At the r2SCAN+rVV10 level, Br6Cs3KTl2 (space group No. 12) shows a n(Tl 6p) per atom summed over filled states of 0.8, a n(Br 4p) per atom summed over filled states of 5.6 and an occupied Br 4p band centre relative to the VBM of -1.18 eV. According to r2SCAN meta-GGA, MgHfAu2 (space group Fm-3m) has a n(Hf 5d) per atom summed over filled states of 3.4, an occupied Hf 5d band center relative to the Fermi level of -2.77 eV, a n(Au 5d) per atom summed over filled states of 9.6 and an occupied Au 5d band center relative to the Fermi level of -5.32 eV. According to r2SCAN meta-GGA, AlMg3Zn2 (space group No. 227) has a n(Zn 3d) per atom summed over filled states of 10, an occupied Zn 3d band center relative to the Fermi level of -7.95 eV, a n(Al 3p) per atom summed over filled states of 3.7 and an occupied Al 3p band center relative to the Fermi level of -3.51 eV. According to r2SCAN meta-GGA, La2Ag2Al3 (space group Cmcm) has a n(Al 3p) per atom summed over filled states of 2.3 and an occupied Al 3p band center relative to the Fermi level of -1.91 eV. At the r2SCAN meta-GGA level, Sc3PdIn3Ge2 (space group P-62m) shows a n(In 5p) per atom summed over filled states of 2.3, an occupied In 5p band center relative to the Fermi level of -3.89 eV, a n(Ge 4s) per atom summed over filled states of 1.3, an occupied Ge 4s band center relative to the Fermi level of -9.30 eV, a n(Ge 4p) per atom summed over filled states of 3.2 and an occupied Ge 4p band center relative to the Fermi level of -3.40 eV. According to r2SCAN meta-GGA, Cl3La3O7Si2 (space group No. 4) has a n(La 5d) per atom summed over filled states of 1.1, an occupied La 5d band centre relative to the VBM of -2.37 eV, a n(La 4f) per atom summed over filled states of 0.2, an occupied La 4f band centre relative to the VBM of -1.49 eV, a n(Si 3p) per atom summed over filled states of 0.9 and an occupied Si 3p band centre relative to the VBM of -3.85 eV. At the r2SCAN+rVV10 level, Tl2SnS3 (space group P-1) shows a n(Tl 6s) per atom summed over filled states of 1.9, an occupied Tl 6s band centre relative to the VBM of -4.08 eV, a n(Tl 6p) per atom summed over filled states of 0.9, a n(Sn 5s) per atom summed over filled states of 1.2, an occupied Sn 5s band centre relative to the VBM of -8.38 eV and a n(Sn 5p) per atom summed over filled states of 2.0. At the r2SCAN meta-GGA level, BiHfMg14 (space group No. 187) shows a n(Hf 5d) per atom summed over filled states of 4.1, an occupied Hf 5d band center relative to the Fermi level of -1.05 eV, a n(Bi 6s) per atom summed over filled states of 1.9, an occupied Bi 6s band center relative to the Fermi level of -11.50 eV, a n(Bi 6p) per atom summed over filled states of 4.7 and an occupied Bi 6p band center relative to the Fermi level of -3.35 eV. According to r2SCAN meta-GGA, CdHg2Th (space group No. 225) has a n(Cd 4d) per atom summed over filled states of 10 and an occupied Cd 4d band center relative to the Fermi level of -9.25 eV. According to r2SCAN meta-GGA, YRh2Ga5 (space group Immm) has a n(Ga 4p) per atom summed over filled states of 2.1 and an occupied Ga 4p band center relative to the Fermi level of -3.83 eV. According to r2SCAN meta-GGA, ScPtZn3 (space group P21/m) has a n(Sc 3d) per atom summed over filled states of 2.1, an occupied Sc 3d band center relative to the Fermi level of -2.28 eV, a n(Pt 5d) per atom summed over filled states of 9.2, an occupied Pt 5d band center relative to the Fermi level of -3.69 eV, a n(Zn 3d) per atom summed over filled states of 10 and an occupied Zn 3d band center relative to the Fermi level of -7.79 eV. According to r2SCAN+U, F6NiPbTl2 (space group No. 59) has a n(Tl 6s) per atom summed over filled states of 1.9, an occupied Tl 6s band centre relative to the VBM of -2.65 eV, a n(Tl 6p) per atom summed over filled states of 0.5, an occupied Tl 6p band centre relative to the VBM of -3.33 eV, a n(Pb 6s) per atom summed over filled states of 1.8 and an occupied Pb 6s band centre relative to the VBM of -4.89 eV. At the r2SCAN+rVV10 level, La4GaSeS2 (space group P2/m) shows a n(Ga 4p) per atom summed over filled states of 2.1, an occupied Ga 4p band center relative to the Fermi level of -0.83 eV, a n(Se 4p) per atom summed over filled states of 4.5, an occupied Se 4p band center relative to the Fermi level of -4.05 eV, a n(S 3p) per atom summed over filled states of 4.5 and an occupied S 3p band center relative to the Fermi level of -4.41 eV. At the r2SCAN meta-GGA level, Mg3ZnAl (space group C2/m) shows a n(Zn 3d) per atom summed over filled states of 10, an occupied Zn 3d band center relative to the Fermi level of -7.83 eV, a n(Al 3p) per atom summed over filled states of 3.4 and an occupied Al 3p band center relative to the Fermi level of -2.80 eV. At the r2SCAN meta-GGA level, MgPt5Bi (space group P4/mmm) shows a n(Pt 5d) per atom summed over filled states of 9.1, an occupied Pt 5d band center relative to the Fermi level of -3.12 eV, a n(Bi 6s) per atom summed over filled states of 1.7, an occupied Bi 6s band center relative to the Fermi level of -11.57 eV, a n(Bi 6p) per atom summed over filled states of 3.2 and an occupied Bi 6p band center relative to the Fermi level of -4.02 eV. According to r2SCAN+rVV10, Bi2Mg2Sr (space group No. 164) has a n(Bi 6s) per atom summed over filled states of 1.8, an occupied Bi 6s band centre relative to the VBM of -10.50 eV, a n(Bi 6p) per atom summed over filled states of 4.9 and an occupied Bi 6p band centre relative to the VBM of -1.92 eV. At the r2SCAN meta-GGA level, AgCr4InSe8 (space group No. 216) shows a n(Ag 4d) per atom summed over filled states of 9.8, an occupied Ag 4d band centre relative to the VBM of -3.49 eV, a n(In 5s) per atom summed over filled states of 1.0, an occupied In 5s band centre relative to the VBM of -6.51 eV, a n(In 5p) per atom summed over filled states of 1.5 and a n(Cr 3d) per atom summed over filled states of 4.7. According to r2SCAN meta-GGA, GeHfZr (space group No. 139) has a n(Ge 4p) per atom summed over filled states of 3.1 and an occupied Ge 4p band center relative to the Fermi level of -2.79 eV. At the r2SCAN+rVV10 level, Al2I8InRb (space group No. 147) shows a n(Rb 4p) per atom summed over filled states of 6.0, an occupied Rb 4p band centre relative to the VBM of -11.03 eV, a n(In 5s) per atom summed over filled states of 2.0, an occupied In 5s band centre relative to the VBM of -2.55 eV, a n(In 5p) per atom summed over filled states of 1.0 and a n(Al 3p) per atom summed over filled states of 1.8. According to r2SCAN meta-GGA, K2O21S6Sn (space group No. 147) has a n(S 3p) per atom summed over filled states of 1.4, an occupied S 3p band centre relative to the VBM of -6.22 eV, a n(O 2p) per atom summed over filled states of 4.8 and an occupied O 2p band centre relative to the VBM of -2.77 eV. At the r2SCAN meta-GGA level, InTa2Ti4 (space group No. 12) shows a n(Ti 3d) per atom summed over filled states of 2.9, an occupied Ti 3d band center relative to the Fermi level of -1.28 eV, a n(Ta 5d) per atom summed over filled states of 4.1, an occupied Ta 5d band center relative to the Fermi level of -1.66 eV, a n(In 5s) per atom summed over filled states of 1.1 and an occupied In 5s band center relative to the Fermi level of -6.33 eV. At the r2SCAN+U level, CrO6PuRb (space group No. 4) shows a n(Pu 5f) per atom summed over filled states of 5.0, an occupied Pu 5f band centre relative to the VBM of -0.99 eV, a n(O 2p) per atom summed over filled states of 4.5 and an occupied O 2p band centre relative to the VBM of -3.09 eV. According to r2SCAN meta-GGA, La3Au8Sn3 (space group Immm) has a n(Sn 5s) per atom summed over filled states of 1.5, an occupied Sn 5s band center relative to the Fermi level of -7.31 eV, a n(Sn 5p) per atom summed over filled states of 2.8 and an occupied Sn 5p band center relative to the Fermi level of -3.34 eV. At the r2SCAN meta-GGA level, Al2La3O7 (space group No. 139) shows a n(La 5d) per atom summed over filled states of 1.3, an occupied La 5d band center relative to the Fermi level of -6.03 eV, a n(La 4f) per atom summed over filled states of 0.3, an occupied La 4f band center relative to the Fermi level of -4.37 eV, a n(Al 3p) per atom summed over filled states of 0.6 and an occupied Al 3p band center relative to the Fermi level of -8.14 eV. At the r2SCAN meta-GGA level, CoZr2 (space group No. 62) shows a n(Zr 4d) per atom summed over filled states of 3.1, an occupied Zr 4d band center relative to the Fermi level of -1.98 eV, a n(Co 3d) per atom summed over filled states of 7.9 and an occupied Co 3d band center relative to the Fermi level of -1.91 eV. According to r2SCAN meta-GGA, IrMg6Zn (space group No. 139) has a n(Ir 5d) per atom summed over filled states of 8.8, an occupied Ir 5d band center relative to the Fermi level of -2.40 eV, a n(Zn 3d) per atom summed over filled states of 10 and an occupied Zn 3d band center relative to the Fermi level of -7.83 eV. According to r2SCAN meta-GGA, Sr3Pd4Si2 (space group C2/m) has a n(Pd 4d) per atom summed over filled states of 9.5, an occupied Pd 4d band center relative to the Fermi level of -3.25 eV, a n(Si 3p) per atom summed over filled states of 3.2 and an occupied Si 3p band center relative to the Fermi level of -2.88 eV. According to r2SCAN meta-GGA, Ag2CaLa3 (space group No. 26) has a n(La 5d) per atom summed over filled states of 2.4, an occupied La 5d band center relative to the Fermi level of -1.18 eV, a n(La 4f) per atom summed over filled states of 0.1, an occupied La 4f band center relative to the Fermi level of -1.18 eV, a n(Ag 4d) per atom summed over filled states of 9.7 and an occupied Ag 4d band center relative to the Fermi level of -5.11 eV. At the r2SCAN meta-GGA level, B2MnRh5Sc2 (space group No. 127) shows a n(B 2p) per atom summed over filled states of 2.5 and an occupied B 2p band center relative to the Fermi level of -4.42 eV. At the r2SCAN meta-GGA level, Co2Y3 (space group No. 65) shows a n(Y 4d) per atom summed over filled states of 2.1, an occupied Y 4d band center relative to the Fermi level of -1.57 eV, a n(Co 3d) per atom summed over filled states of 7.9 and an occupied Co 3d band center relative to the Fermi level of -2.22 eV. According to r2SCAN+U, CsFeBP2O8(OH) (space group P21/c) has a n(Cs 5p) per atom summed over filled states of 6.0, an occupied Cs 5p band centre relative to the VBM of -5.63 eV, a n(Fe 3d) per atom summed over filled states of 5.6, an occupied Fe 3d band centre relative to the VBM of -5.55 eV, a n(H 1s) per atom summed over filled states of 0.3 and an occupied H 1s band centre relative to the VBM of -6.88 eV. According to r2SCAN meta-GGA, Lu3Ru (space group No. 62) has a n(Lu 5d) per atom summed over filled states of 2.0, an occupied Lu 5d band center relative to the Fermi level of -1.89 eV, a n(Lu 4f) per atom summed over filled states of 14, an occupied Lu 4f band center relative to the Fermi level of -4.92 eV, a n(Ru 4d) per atom summed over filled states of 7.6 and an occupied Ru 4d band center relative to the Fermi level of -2.22 eV.